r²SCAN+rVV10 run on a free-standing (111) film of 5 cation layers cut from polar orthorhombic (Pca21) HfO2, polar axis c, with 2 H2O taken up on each face and 1 × (H⁺ taken off on the positive face and H⁺ added on the negative face) per 45 Å² cell (remark: not checked against measurements) finished: average metal–oxygen bond distance for O bonded to 3 cations at the positively poled surface = 2.15 angstrom, mean Bader charge of 3-coordinate oxygen at the positively polarised face = -1.32 e, average metal–oxygen bond distance for O bonded to 4 cations at the positively poled surface = 2.17 angstrom, mean Bader charge of 4-coordinate oxygen at the positively polarised face = -1.33 e, mean length of the bonds from OH to its 2 coordinating metal ions at the positive polar termination = 2.24 angstrom, average net Bader charge of 2-fold cation-coordinated OH at the positive polar surface = -0.70 e
r²SCAN+rVV10 run on slab model of the orthorhombic Pbcn ZrO₂ (100) surface (free-standing, 6 cation layers), hkl in the 5.0 × 5.6 × 5.2 Å cell setting, 2 H₂O/29 Å² adsorbed on each face (remark: not checked against measurements; the Pbcn crystal isn't quite a minimum) finished: mean d(M–O_3c) at the surface = 2.15 angstrom, average q_Bader of surface O bound to 3 cations = -1.32 e, average bond length d_avg between surface OH and its 2 coordinating cations = 2.26 angstrom, ⟨q_Bader⟩ of μ_2-OH at the surface = -0.70 e
r²SCAN+rVV10 run on unsupported (011) nanosheet comprising 8 cationic layers of m-Hf₀.₅Zr₀.₅O₂ (P21/c), interleaved Hf and Zr planes, each face modified by 2 replacement(s) of one O with 2 F per 38 Å² cell (remark: not checked against measurements) finished: mean d(M–O_3c) at the surface = 2.08 angstrom, average q_Bader of surface O bound to 3 cations = -1.30 e